First-principles data

1. hexagonal OsV2S6 (space group P63/mcm, #193): r2SCAN+rVV10 formation energy per atom -0.91 eV per atom
2. hexagonal HgGa2S2 (space group P-6m2, #187): r2SCAN magnetic moment per atom 0.00 μ_B/atom
3. tetragonal Be2Al3BS8 (space group P-4, #81): HSE06, on the structure from r2SCAN ion-clamped dielectric constant from the HSE06 hybrid functional 4.81
4. tetragonal BeGa2GeN4 (space group I-42m, #121): HSE06 theoretical band gap 3.85 eV